r2SCAN on r2SCAN+rVV10 geometries predicts that a surface Ru atom (bonded to H and 9 Ru, and to C of the adsorbate; level with the adsorbate-free surface's top heavy atom; one of 2 alike) beside reacted SiMe3F (split into C2H6FSi (on Ru) and CH3 (on Ru)) on bare Ru(0001) (coverage 0.99 per nm²) (remark: other products may be lower) has a ground-state Bader charge of Ru of 0.04 e and a Bader charge on core-ionised Ru, counting the hole's positive charge of -0.23 e.